Simulation summary

[harmonic transition-state theory on r2SCAN+rVV10//rev-vdW-DF2] Al(N(CH3)2)* decomposition to Al* and N(CH3)2* on aluminum-terminated Al3Ti(110) (remark: the same calculation in rev-vdW-DF2 missed its lab check on barriers): 200 °C forward rate constant, log10(k/s⁻¹) = 5.4, 300 °C forward rate constant, log10(k/s⁻¹) = 6.8, 400 °C forward rate constant, log10(k/s⁻¹) = 7.8, common logarithm of the rate constant of the back reaction in s⁻¹ per site, at 300 °C and unit coverages = 5.2
[r2SCAN+rVV10] amorphous Si3N4 with 4.3 NH2 and 4.3 NH per nm², carrying the product of N-H* + MoO2Br2 → N-MoO2Br* + HBr, reaction MoO2Br* + H2 → MoHO2* + HBr, 1.16 nm² cell (remark: not checked against measurements; its edge-sharing tetrahedra may be unusually reactive; one patch of a glass that a learned potential made; the adsorbed by-product has given its proton to another atom; the precursor's own reaction is doubtful; the slab has a lower form): ΔE, separated reactants → adsorbed products = 0.55 eV, ΔE_des (gaseous product) = 0.90 eV
[r2SCAN+rVV10] amorphous SiO2 with 4.1 OH per nm², band of the Si-O stretch of OH bonded to Si (mixed with the motion of the slab's own bonds; one mode per cell) at the reacting site after the step O-H* + SiMe3Cl → O-SiMe2Cl* + CH4, 1.5 nm² cell (remark: such values missed their lab check in r2SCAN+rVV10; one small patch, and a learned potential made the glass; the product may have lower forms; less sure, as it couples to atoms that were held): band position (harmonic approximation) = 920 1/cm, harmonic band position after H → D exchange = 920 1/cm
[ωB97M-V/SMD//B3LYP-D4 with 12 explicit outer waters and a learned potential's vibrations] aqueous conversion of [Cu(CH3S)(H2O)2] (trigonal planar, singlet, ligand bound by 1 thiol S) to [Cu(CH3S)(H2O)] (linear, singlet, ligand bound by 1 thiol S), balanced by liquid water; ligand, in any protonation state: methanethiolate (remark: not checked against measurements; unsure by about 10 kJ/mol): ΔG° at 25 °C = 6.0 kJ mol⁻¹
[r²SCAN] tetragonal polymorph of HfO2 (P42/nmc) with 25% of its cations replaced by Zr so that one cation plane normal to the polar phase's a axis is filled before the adjacent one is started, relaxed lattice, Hf24Zr8O64 simulation cell (remark: not checked against measurements): average high-frequency dielectric constant ε_∞ = 4.82
[dielectric-dependent range-separated hybrid r2SCAN] In adatom on a freestanding 2H-WSe2 monolayer (remark: such values missed their lab check): (+/0) charge transition level above the VBM = 1.71 eV, (+/0) charge transition level below the CBM = 0.87 eV, absolute (+1/0) transition level (vacuum level = 0) = -4.06 eV
[LAK on r2SCAN geometries] amorphous InGaZnO4, H atom (of a hydroxyl; nearest O at 0.973 and 2.30 Å; its O has Ga at 1.88 Å (which has 4 O), Zn at 2.10 Å (5 O), Zn at 2.23 Å (5 O)) at interstitial H (charge +1; as a hydroxyl; nearest metals Ga at 2.4 Å, Zn at 2.5 Å, Zn at 2.7 Å, Zn at 2.8 Å and Ga at 2.9 Å) (remark: such values missed their lab check, which had only other elements; a learned potential made the glass; includes a lasting rearrangement of the glass): C_Q(²H) = 0.274 MHz, EFG tensor asymmetry = 0.05
[LDA] tetragonal P42/nmc phase of ZrO2 with Mo substituting on 12.5% of the cation sublattice, charge-balanced by vacancies on 6.25% of the cation sites, unstressed, disorder represented by a single Zr26Mo4O64 quasirandom cell (remark: the same calculation in r2SCAN+rVV10 missed its lab check; the tetragonal cell is distorted, and is tetragonal only on average): mean static relative permittivity at constant strain = 34.8, smallest principal static relative permittivity, strain-clamped = 28.3, middle eigenvalue of the static dielectric tensor at fixed strain = 36.6, largest principal static relative permittivity ε^S = 39.4
[transition-state theory on ωB97M(2)//PBE0-D3(BJ)] gas-phase reaction MoO2Cl2 + HF → MoO2FCl + HCl (remark: not checked against measurements; the barrier from the reactants' complex may be much higher): log10 of the rate per molecule in s⁻¹ at a co-reactant partial pressure of 100 Pa and 200 °C = -1.9, log10 of the rate per molecule in s⁻¹ at a co-reactant partial pressure of 100 Pa and 300 °C = -1.1, log10 of the rate per molecule in s⁻¹ at a co-reactant partial pressure of 100 Pa and 400 °C = -0.5
[rev-vdW-DF2] SiF adlayer on the Si-terminated HfSi(210) surface (b < c < a), cell cross-section 1.07 nm^2: Φ at 11.2 adsorbates per nm² = 6.59 eV, Bader net charge per adsorbed species (mean) at 11.2/nm² = -0.23 e, Φ at 12.2 adsorbates per nm² = 6.59 eV, Bader net charge per adsorbed species (mean) at 12.2/nm² = -0.21 e, Φ at 13.1 adsorbates per nm² = 6.66 eV, Bader net charge per adsorbed species (mean) at 13.1/nm² = -0.20 e
[optB88-vdW//rev-vdW-DF2] the reaction IrF2* + H* → IrF* + HF* on Ir(211) (remark: the same calculation in rev-vdW-DF2 missed its lab check): E_act vs. separately adsorbed reactants = 0.66 eV
[rev-vdW-DF2] Al(CH3CH(CH2)CH3)(dmap) adsorbed on Al-terminated θ-CuAl2(001), dmap: 1-dimethylamino-2-propoxide (remark: this method missed its lab check): ΔE_f (vs. Al(s), CH4(g), H2O(g), NH3(g), H2(g)) = 4.01 eV